Ba3P2O2Te6 in P-3m1
functional: MACE-MPA-0+D3(BJ) (machine-learned potential)
lowest ω_opt(Γ) (< 0 if imaginary): -33.92 cm⁻¹

Pt4Ag in R-3m
functional: HSE06
ΔH_f: -0.02 eV/atom

WAg in P4/nmm
functional: r2SCAN
cell volume per atom: 16.8 A^3/atom

zinc silicate in I-42m
functional: r2SCAN+D3(BJ)-ATM
m_e*: 0.37 m_e

Nb3Mo3AlSn in R3
functional: PBEsol
DOS within ~0.2 eV of E_F: 0.695 states/eV per atom

CaYSeS in R3m, +3.6% shear strain between [0001] and [1-100]
functional: LDA
calculated E_gap: 0.00 eV

Rb2MgCl4 in I4/mmm
functional: vdW-DF-cx
cell volume per atom: 28.4 A^3/atom

Sr3Zn4 in Immm
functional: HSE06
remark: without LO-TO splitting
highest Γ-point phonon frequency: 150 cm⁻¹

ordered Au3Ta0.5Nb0.5S4 in P-4m2
functional: BLYP
direction-averaged hole mass m_h (harmonic mean): 0.637 m_e

MgZrIrCo in F-43m
functional: PBEsol+DMFT
maximum PM-phase persistent d-shell moment: 0.234 μ_B
largest instantaneous d-shell magnetic moment: 1.430 μ_B
effective mass enhancement: 1.448

BaAg2SnS2Se2 in C2, +1% isotropic strain within the (001) plane
functional: DD-PBE0
calculated E_gap: 1.31 eV

W2CuCS2 in P3m1, same cell size and shape as Nb2CuCS2
functional: TM
remark: doubtful: the cell isn't fully relaxed
DOS within ~0.2 eV of E_F: 0.363 states/eV per atom